## MnFe3B4 (Pm)
GGA-PBEsol results
net magnetization: 0.67 μB/atom

## W3MnB2C (Cmcm, orthorhombic)
GGA-PBE results
net magnetization: 0.14 μB/atom

## Cu2NiSe3 (P-6m2, hexagonal), under an applied pressure of 1.5 GPa
rVV10 results
remark: doubtful
net magnetization: 0.09 μB/atom

## Ba2TiRuO6 (P4/mmm, tetragonal)
LDA results
remark: doubtful
net magnetization: 0.00 μB/atom

## CrVO4-type PVO4 (Cmcm, orthorhombic), ferromagnetic configuration
LAK results
net magnetization: 0.33 μB/atom

## FeGeO3 (C2/c, monoclinic), (001) plane strained biaxially by +3%, remaining dimensions unchanged
HSE03 results
net magnetization: 0.80 μB/atom

## IrRuCl6, two-dimensional crystal, uniaxial strain of +2% parallel to the shortest primitive vector
r²SCAN results
net magnetization: 0.12 μB/atom

## W2IrCo5 (Amm2)
GGA-PBE results
net magnetization: 0.19 μB/atom